Simulation summary

[r2SCAN] Fe3VTi2Ge3 [#62]: elastic shear modulus = 66 GPa, modulus of elasticity = 170 GPa
[r2SCAN] Ag2Ti3Ge3 [#63]: ΔEf = -0.4 eV atom⁻¹
[rev-vdW-DF2] CuLa3SiS7 [#173]: ΔEf = -1.8 eV atom⁻¹
[r²SCAN+rVV10] GeV2S5 [P-1]: ΔEf = -0.8 eV atom⁻¹
[revTPSS] Ru3Ta2 [#62]: theoretical density = 14.56 g cm⁻³, Fermi-level density of states = 0.42 per eV per atom
[r²SCAN+U] FeBiCaO4 [#29]: ΔEf = -2.0 eV atom⁻¹
[r²SCAN+rVV10] InCuGe2P4 [#82]: theoretical density = 4.55 g cm⁻³, energy above the convex hull of competing phases = 1 meV atom⁻¹, E_coh = 3.83 eV atom⁻¹
[DD-RSH-CAM with spin-orbit coupling] MoLaN3 [#161]: calculated energy gap = 1.8 eV
[r2SCAN] CoVN2 [Pna21]: net magnetic moment μ = 0.5 μB/atom
[r²SCAN+rVV10] V3SrNSe4 [#59]: largest atomic magnetic moment = 1.55 μB, μ_0M_s = 0.00 T, E(lowest non-FM order) − E(FM) = -23 meV per magnetic atom
[r2SCAN] Th8In4Fe4As3PO20 [#99]: mean atomic volume = 16 Å3/atom
[r²SCAN+rVV10] TeSeO4 [#26]: elastic shear modulus = 14 GPa, modulus of elasticity = 36 GPa
[r²SCAN+U] FeAgF5 [#2]: theoretical density = 4.39 g cm⁻³, energy above the convex hull of competing phases = 18 meV atom⁻¹
[r2SCAN] ScCuZnP2 [P3m1]: net magnetic moment μ = 0.0 μB/atom
[r²SCAN+rVV10] Ga3InS6 [#162]: mean atomic volume = 22 Å3/atom
[r2SCAN] ZrLuO3F [#7]: theoretical density = 7.66 g cm⁻³, E_coh = 7.13 eV atom⁻¹